Simulation summary

BEEF-vdW on rev-vdW-DF2 geometries run on unmodified tantalum (110), ordered monolayer of the thiol C6HF5S (R-SH → RS* + ½ H2, R = pentafluorophenyl), 3.72 molecules/nm², 2 per cell (remark: this kind of calculation missed its lab check; such changes were mostly too negative; a packing with broken molecules is lower, so the layer may not last) finished: change in work function on coating = -0.17 eV
DD-r2SCAN run on 2H-MoS2 (space group P63/mmc), N on S's site, net spin 1 μB at charge 0 and 0 μB at charge -1 (remark: such values missed their lab check) finished: vertical emission energy if radiative (electron capture at charge 0) = 1.08 eV, vertical photoionization energy (electron release from charge -1) = 1.13 eV, vertical emission energy if radiative (hole capture at charge -1) = 0.24 eV, vertical photoionization energy (hole release from charge 0) = 0.28 eV
harmonic transition-state theory on optB88-vdW//rev-vdW-DF2 run on the reaction AlI3* → AlI2* + I* on Al/Ir-terminated IrAl(110) precovered with 3.9 Al per nm², 1.02 nm² cell (remark: the same calculation in rev-vdW-DF2 missed its lab check on clean surfaces' barriers; it may split as it lands; may be too fast, as any rise to the separated fragments isn't counted) finished: log10 of the forward rate constant in s⁻¹ (200 °C) = 11.8, log10 of the forward rate constant in s⁻¹ (300 °C) = 11.9, log10 of the forward rate constant in s⁻¹ (400 °C) = 12.0
r²SCAN run on interstitial H in amorphous In-Ga-Sn oxide (In:Ga:Sn = 4:1:1), charge -1, as a hydroxyl whose O is bonded to Ga at 2.02 Å, In at 2.17 Å, In at 2.30 Å, with the next O 1.63 Å from H (remark: a learned potential made the glass; this method's wavenumbers just missed their lab check) finished: harmonic O-H stretch wavenumber = 3169 cm-1, O-H bond length = 0.990 Å, Bader charge of H = 0.62 e
r²SCAN run on θ-alumina, migration of the Pt interstitial, path: the lowest for long-range travel along one line, charge 0 (remark: not checked against measurements) finished: lowest principal value of the saddle's elastic dipole less the ground state's orientation average (positive if it expands the crystal) = -2.1 eV, middle principal value of the saddle's elastic dipole less the ground state's orientation average (positive if it expands the crystal) = 0.5 eV, highest principal value of the saddle's elastic dipole less the ground state's orientation average (positive if it expands the crystal) = 9.4 eV
r²SCAN run on cubic Nb (niobium) (space group #229), substitutional Ir impurity (remark: not checked against measurements) finished: solution energy (against bulk Ir) = -1.96 eV
r²SCAN run on zinc-blende cadmium telluride (space group #216), interstitial H, in the q = -1 charge state (remark: such values missed their lab check, which had only other elements) finished: initial-state Cd 3d binding-energy shift from the perfect crystal (mean over 2 atoms 2.0 Å from the defect's centre) = -0.61 eV, initial-state Cd 3d binding-energy shift from the perfect crystal (mean over 2 atoms 3.0 Å from the defect's centre) = -0.34 eV, initial-state Te 3d binding-energy shift from the perfect crystal (one atom 3.3 Å from the defect's centre) = -0.60 eV, initial-state Te 3d binding-energy shift from the perfect crystal (mean over 4 atoms 3.4 Å from the defect's centre) = -0.35 eV, initial-state Te 3d binding-energy shift from the perfect crystal (one atom 3.5 Å from the defect's centre) = -0.23 eV, initial-state Te 3d binding-energy shift from the perfect crystal (mean over 2 atoms 5.3 Å from the defect's centre) = -0.45 eV
r2SCAN+rVV10 run on bare Cu(110), band of the rock of CH3 bonded to Si (mixed with the antisymmetric Si-C stretch of CH3 bonded to Si; the lower in wavenumber of 2 such; 4 modes per cell) at the reacting site after the step SiMe3(NMe2) → SiMe3* + NMe2*, 1.1 nm² cell (remark: such values missed their lab check in r2SCAN+rVV10; the product may have lower forms) finished: harmonic wavenumber (intensity-weighted mean) = 700 cm-1, harmonic wavenumber with D in place of H = 578 cm-1
PBEsol on HSE06 geometries run on wurtzite AlN (space group P63mc), Li on Al's site, charge -1, spin 1/2, about C3v symmetry, nucleus: Al with 4 N at 1.87 to 1.91 Å, 1.89 Å from the atom with the most spin, mean of 3 alike (remark: the isotropic part lacks core polarization) finished: isotropic ²⁷Al hyperfine coupling a = -19.1 MHz, axial ²⁷Al hyperfine coupling b (A∥ = a + 2b) = 0.73 MHz
PBEsol on r2SCAN geometries run on In_i in amorphous Cu50Zr50, relaxed from the largest voids, site-averaged (remark: not checked against measurements; a learned potential made the glass; some hops don't start from their lowest state; some hops end in hardly any well) finished: solution energy at the easiest hop's saddle (against bulk In) = 0.94 eV
GGA-PBEsol run on Cu diffusion along the Σ13 (510)[001] symmetric tilt grain boundary in fcc Al (remark: the same calculation in r2SCAN missed its lab check) finished: migration barrier of the pair of substitutional Cu and a vacancy on Al sites (along [001]) = 0.85 eV, migration barrier of the pair of substitutional Cu and a vacancy on Al sites (along [1-50]) = 1.37 eV, migration barrier of the Cu interstitial or interstitialcy (along [001]) = 0.32 eV
r2SCAN-D4/SMD//B3LYP-D4 with no outer waters run on reaction of [Ir(H2O)6]³⁺ with C2H3N3 in water to yield [Ir(C2H3N3)(H2O)5]³⁺ and H2O, ligand, in any protonation state: 1,2,4-triazole (remark: the same calculation in ωB97M-V/SMD missed its lab check; the method's mean absolute error on like measurements is 10.1 log units) finished: log10 of the binding constant at 25 °C = 12.5
r²SCAN run on an NbOI2-type monolayer of TiOBr2, in a form that is antipolar, with alternate rows of cells reversed, on the polar form's lattice (remark: not checked against measurements) finished: energy relative to the polar form = 0.4 meV per 8-atom cell
PBE0-D3(BJ)/SMD//B3LYP-D4 run on the aqueous cleavage of the Ge-Si bond of GeH(SiH3)2-SiH3 (a cluster model of SiGe) by HF2⁻ with NH4⁺, 3 further explicit waters, etchant at 1 mol/L, its parts already together, direct path with no adduct (remark: this method missed its lab check; the change with temperature is unreliable; ωB97M-V's barriers for Ge and SiGe are far above those from measured etch rates) finished: log10 of the Eyring rate per bond in s⁻¹ (80 °C, 1 mol/L of preassociated etchant) = -15.1
r²SCAN run on diffusion of the pair of substitutional Cu and a vacancy on Ti sites along the Σ17 (410)[001] symmetric tilt grain boundary in rock-salt TiN (remark: not checked against measurements) finished: segregation energy from the same defect in bulk TiN (negative if bound) = -1.52 eV
r2SCAN+rVV10 run on unsupported 6-cation-layer (010) slab cleaved from ferroelectric o-ZrO2 (Pca21), P ∥ c, bare 2×1 surface cell (54 Å²), 1 Ge_Zr in the outermost cation layer (remark: not checked against measurements) finished: solution energy (taking up rutile GeO2 and giving off monoclinic ZrO2) = -0.188 eV per Ge, change on doping in the vacuum-level step (face near the dopants minus far face) = -0.19 eV